DFT results

Ir (001), 3.8 Å film
functional: PBEsol
mean distance to the closest neighbouring atom: 2.577 Å
film thickness t from the outermost nuclear positions: 1.725 Å
shortest interatomic distance: 2.577 Å

NiCo2Fe3 (100) (Cmmm), 3.8 Å film
functional: PBEsol
mean distance to the closest neighbouring atom: 2.383 Å
film thickness t from the outermost nuclear positions: 2.022 Å
shortest interatomic distance: 2.375 Å

CoPtGeSi (Pmc21), (010) surface, 18.1 Å film
functional: r²SCAN
mean distance to the closest neighbouring atom: 2.303 Å
film thickness t from the outermost nuclear positions: 16.66 Å
shortest interatomic distance: 2.252 Å

Zn2CdS2Se (100) (I-4m2), 7.9 Å film
functional: r²SCAN
mean distance to the closest neighbouring atom: 2.351 Å
film thickness t from the outermost nuclear positions: 6.343 Å
shortest interatomic distance: 2.275 Å